DFT results

Q: What does r²SCAN give for ScHf4Zn5 (P4/mmm)?
A: The N_3d(E_F) of Sc in states/(eV·Sc atom) is 1.02, the N_5d(E_F) of Hf in states/(eV·Hf atom) is 0.71 and the N_3d(E_F) of Zn in states/(eV·Zn atom) is 0.013.

Q: What does r²SCAN give for Y6SiP2Se3 (C2/m)?
A: The imaginary part of the interband dielectric function at 0.5 eV is 2.2, the imaginary part of the interband dielectric function at 0.75 eV is 0.88, the imaginary part of the interband dielectric function at 1 eV is 1.2, the imaginary part of the interband dielectric function at 1.25 eV is 2.5, the imaginary part of the interband dielectric function at 1.5 eV is 3.4 and the imaginary part of the interband dielectric function at 2 eV is 5.9.

Task: estimate the r²SCAN result for Cs2NaRuF6 (cesium sodium ruthenium fluoride) (Fm-3m).
Answer: mean atomic volume 16.8 A^3/atom

Q: What does r2SCAN+rVV10 give for CsKNa2I4 (P2/m)?
A: The electron effective mass m_n* (density of states) is 0.33 m_0, the 300 K effective density of conduction-band states N_C is 4.7e+18 per cm³, the E_CB2 − E_CB1 is 0.64 eV, the hole mass is 2.5 m_0, the density of states effective mass of holes is 3.0 m_0 and the valence-band effective DOS at 300 K is 1.3e+20 per cm³.